First-principles data

Calculations on gold substituting for magnesium (AuMg) in MgCuP in No. 194 (1 in every 24 substituted) with DFT (r2SCAN) yield a density of states N(E) averaged over approximately E$_F$ ± 0.4 eV of 0.089 states/eV per atom.

With GAM, we obtain for Ir substituting for Ru (8-fold site) in Y3NbRu4 in P4/mmm (1 in 16) (remark: doubtful: it includes the strain energy of another functional's geometry) a substitutional energy of -0.94 eV.

With DFT (r2SCAN), we obtain for a (0 1 0)-oriented VMo$_2$ surface in No. 63 (6.5 Å thick layer) a mean nearest-neighbour (NN) spacing of 2.633 angstrom, a film thickness t from the outermost nuclear positions of 4.359 angstrom and a minimum interatomic distance of 2.622 angstrom.

Calculations on a (0 1 0)-oriented IrPTe surface in No. 29 (6.1 Å thick layer) with SCAN+rVV10 yield an electron affinity χ of 4.28 eV.

Calculations on a (1 1 0)-oriented RuIr$_3$ surface in No. 123 (5.7 Å thick layer) with hybrid DFT (HSE06) (remark: doubtful: it includes the strain energy of another functional's geometry) yield a surface energy of 3.51 J/m^2.

Calculations on tin substituting for zirconium (SnZr) (next to 3 C) in Zr$_3$AlCN in No. 164 (1 in every 18 substituted) with DFT (r2SCAN) yield a density of states N(E) averaged over approximately E$_F$ ± 0.4 eV of 0.367 states/eV per atom.

Calculations on a neutral Ra vacancy in Ra2ZnTeO6 in Fm-3m (30-atom cell, from the pure elements) with hybrid DFT (HSE06) (remark: doubtful: it includes the strain energy of another functional's geometry) yield a formation energy of 10.61 eV.

With DFT (LDA), we obtain for a neutral Pb-on-S antisite (site 1 of 5) in Pb8S5Se3 in Pm (32-atom cell) (remark: doubtful: the moment doesn't fit the electron count, so bands are partly filled on this k-mesh) a total spin magnetic moment of the cell of 1.468 Bohr magnetons and a highest spin magnetic moment among all atomic sites of 0.398 Bohr magnetons.

Calculations on P substituting for Sn in LiNbO3-type ZnSnO3 in R3c (1 in 8) with DFT (r2SCAN) yield a lattice parameter a of 5.237 angstrom, a c of 13.96 angstrom, an average nearest-neighbor distance at the 6-coordinate dopant site of 1.784 angstrom and a relative change in mean atomic volume of -1.701 %.

With HISS, we obtain for a (0 1 0)-oriented Mg$_5$Rh$_6$Sn surface in No. 65 (19.7 Å thick layer) (remark: doubtful: it includes the strain energy of another functional's geometry) a surface energy of 1.78 J/m^2.

Calculations on a (10-10) film of Zr3Ir2PdAl3 (about 12 Å thick (on the ordered crystal's own axes), with Ta for the outermost Zr) with DFT (r2SCAN) yield a vacuum work function of 4.60 eV.

With mBEEF, we obtain for the (110) surface of VGeO4 in I41md (6.6 Å film) a highest spin magnetic moment among all atomic sites of 1.217 Bohr magnetons.

With DFT-PBEsol, we obtain for a (10-11) film of CoNi$_2$Al$_2$ (about 9 Å thick, orientation given in the ordered crystal's axes, with indium in place of the outermost aluminum) a vacuum work function of 4.34 eV.

With SevenNet-0 (machine-learned potential), we obtain for a (1 1 0)-oriented cubic Rb$_3$Bi surface in No. 225 (9.5 Å thick layer) a surface energy of 0.07 J/m^2.

Calculations on tellurium substituting for selenium (TeSe) in Ag$_2$Bi$_2$O$_2$SSe in No. 99 (1 in every 4 substituted) with HSE06+D3(BJ) yield a computed max. energy gap near E$_F$ of 1.158 eV and a computed energy separation between the highest filled and lowest empty states of 1.158 eV.

Calculations on a neutral Ag interstitial in Sr2MgAg3Al4 in P-4m2 (30-atom cell, from the pure elements) with hybrid DFT (HSE06) (remark: doubtful: it includes the strain energy of another functional's geometry) yield a formation energy of 1.24 eV.

Calculations on a neutral Si interstitial in CaPt4Si2 in P42/mnm (28-atom cell) with DFT (r2SCAN) yield a density of states N(E) averaged over approximately E$_F$ ± 0.4 eV of 0.335 states/eV per atom.

With EAM (force field), we obtain for Fe$_2$Co$_5$NiPd$_4$ in No. 8 a transverse wave speed c$_T$ in a polycrystalline solid of 2.298 km s⁻¹ and a Debye characteristic temperature from elastic data of 331.1 K.

Calculations on a neutral niobium antisite on the titanium site (NbTi) in TiHf$_4$NbC$_6$ in No. 156 (48-atom supercell, elemental reference states) with DFT (r2SCAN) yield a formation energy of 0.20 eV.

Calculations on zirconium substituting for scandium (ZrSc) in Sc$_3$RhPt$_3$ in No. 148 (doped with 8.33% zirconium) with HSE12s yield a density of states N(E) averaged over approximately E$_F$ ± 0.4 eV of 0.397 states/eV per atom.

Calculations on a (11$\bar{2}$0)-oriented Mg$_2$Zn$_3$S$_4$Te surface in No. 160 (7.9 Å thick layer) with HSE12+SOC yield an electron affinity χ of 3.02 eV.

Calculations on a neutral missing fluorine atom (VF) (site 2 of 5) in Ag$_3$PtF$_7$ in No. 8 (33-atom supercell) with DFT-PBEsol yield a total spin magnetic moment of the cell of 1 Bohr magnetons and a highest spin magnetic moment among all atomic sites of 0.272 Bohr magnetons.

With DFT (LDA), we obtain for a (1 1 1)-oriented antifluorite magnesium silicide surface (3.7 Å thick layer) (remark: doubtful: it includes the strain energy of another functional's geometry) a surface energy of 0.74 J/m^2.

With vdW-DF2, we obtain for a (11$\bar{2}$0)-oriented Ti$_3$NiS$_6$ surface in No. 148 (5.8 Å thick layer) (remark: doubtful: the gap is so narrow that the bands may be crossed or inverted) a computed electronic band gap of 0.09 eV. When bulk Ni0.3333TiS2 (alloy) is measured, the band gap is 0 eV (a metal, no gap).